Calculated properties

Crystal	System	Method	Remark	Result
gas-phase reaction Ti(OMe)3(OEt) → Ti(OH)(OMe)3 + C2H4	-	ωB97M(2)//PBE0-D3(BJ)	not checked against measurements	reaction enthalpy at 298 K 67.1 kJ/mol
gas-phase reaction SiCl(CH3)3 + Si(NH2)4 → Si(CH3)3(NHSi(NH2)3) + HCl	second reactant: a molecular model of an amino group; surface modeled: silicon nitride	CCSD(T)//ωB97X-D3(BJ)	not checked against measurements	reaction enthalpy at 298 K 38.0 kJ/mol
gas-phase reaction Sn(NMe2)2 → SnH(NMe2) + MeN=CH2	-	PBE0-D3(BJ)	not checked against measurements	reaction enthalpy at 298 K 134.6 kJ/mol; reaction entropy at 298 K and 1 bar 170 J/(mol K)
gas-phase reaction Al(C2H5)2(EtCp) → Al(C2H5)2(CH3) + cyclo[C(CH2)CHCHCHCH]	-	ωB97M(2)//PBE0-D3(BJ)	not checked against measurements	reaction enthalpy at 298 K 159.9 kJ/mol
the gas-phase protolysis Al(CH3)3 + HI → Al(CH3)2I + CH4	-	CCSD(T)//ωB97X-D3(BJ)	-	reaction enthalpy at 298 K -163.4 kJ/mol
gas-phase reaction Al(iPr-amd)(CH3)2 → Al(iPr-amd)(CH3) + CH3	iPr-amd: N,N'-diisopropylacetamidinate	r2SCAN+rVV10//PBE0-D3(BJ)	not checked against measurements	reaction enthalpy at 298 K 330.3 kJ/mol
gas-phase ligand exchange Pt(MeCp)(CH3)3 + AlH(CH3)2 → PtH(MeCp)(CH3)2 + Al(CH3)3	-	r2SCAN-D4//ωB97X-D3(BJ)	not checked against measurements	reaction enthalpy at 298 K -58.5 kJ/mol
the gas-phase addition VOCl3 + CH3OH → V(CH3O)(OH)Cl3	-	ωB97M-V//ωB97X-D3(BJ)	not checked against measurements	reaction enthalpy at 298 K 54.3 kJ/mol; Gibbs energy of reaction at 100 °C and 1 bar 111.5 kJ/mol; Gibbs energy of reaction at 200 °C and 1 bar 127.6 kJ/mol; Gibbs energy of reaction at 300 °C and 1 bar 143.6 kJ/mol; Gibbs energy of reaction at 400 °C and 1 bar 159.4 kJ/mol
gas-phase reaction NbCl5 + N2H4 → Nb(NH2NH)Cl4 + HCl	-	CCSD(T)//ωB97X-D3(BJ)	the same calculation in ωB97M-V missed its lab check on transition metals' reaction enthalpies	reaction enthalpy at 298 K -43.1 kJ/mol
gas-phase reaction CH3CH(CH3)NHCCH → CH3CHNHCCH + CH3	-	ωB97M-V//PBE0-D3(BJ)	not checked against measurements	reaction enthalpy at 298 K 350.9 kJ/mol
gas-phase reaction Si(CH3)3(NHSi(CH3)3) + cyclo[OSiH2OSiH2OSiH2OSiH2] → Si(CH3)3(NHSiH2OSiH2OSiH2OSiH2OSi(CH3)3)	second reactant: a molecular model of a siloxane ring of four Si; surface modeled: silica	r2SCAN-D4//ωB97X-D3(BJ)	not checked against measurements	reaction enthalpy at 298 K -41.0 kJ/mol
gas-phase reaction SnI4 + H2O → SnI3(OH) + HI	-	ωB97M-V//PBE0-D3(BJ)	not checked against measurements	reaction enthalpy at 298 K 82.0 kJ/mol; Gibbs energy of reaction at 298 K and 1 bar 72 kJ/mol; Gibbs energy of reaction at 500 K and 1 bar 64 kJ/mol; Gibbs energy of reaction at 700 K and 1 bar 56 kJ/mol